We ran DFT (r2SCAN) on Fe3Al2Si3 in P-1 and found that its ΔEf is -0.3 eV atom⁻¹.
When Cr replacing vanadium (Cr_V) (14-fold site) in V8W in I4/mmm (on 1 of 24 sublattice sites) is calculated with hybrid DFT (HSE06), the electronic density of states near the Fermi level (within about 0.4 eV) is 1.024 states/eV per atom.
We ran r2SCAN+rVV10 on Li replacing Pb (LiPb) in PbO (lead(II) oxide) in I4/m (on 1 of 12 sublattice sites) and found that its energy of substitution is -0.3 eV.
When the neutral Al vacancy (VAl) (next to 6 Al, 4 Ni and 4 Pt) in Pt3Ni2CuAl6 in Cmmm (24-atom supercell, referenced to the pure elements) is calculated with SevenNet-0 (machine-learned potential), the E_f is 1.0 eV.